DFT results

Formula; Space group; System; Method; log₁₀ Dtr of K (or upper bound) at 600 K for a vacancy fraction of 2% on its sublattice (universal-potential MD) [cm²/s]; log₁₀ of the MD-simulated 600 K K ionic conductivity σ (K vacancy fraction 2%, universal MLIP, may be an upper limit) [S/cm]; K diffusion activation energy Ea (2% of K sites vacant, MD with a universal MLIP) [eV]
HfBiKS4; Pmm2; element: K, temperature: 600, vacancies: 2; PET-MAD, by classical dynamics; -4.98; -0.56; 0.19